DFT results

When BaSr<sub>2</sub>F<sub>7</sub> (C2/m) is calculated with DFT-r2SCAN, the Curie–Weiss θ is -0.69 K.
We ran r2SCAN+U on Mn(HSO<sub>4</sub>)<sub>2</sub> (P2<sub>1</sub>/c) and found that its Curie–Weiss θ is -12 K.
When Mn3WO6 (R-3) is calculated with r2SCAN+U, the Curie–Weiss θ is -60 K.
We ran r2SCAN+U on CuNiAlF<sub>6</sub> (P-31c) and found that its Curie–Weiss θ is -0.46 K.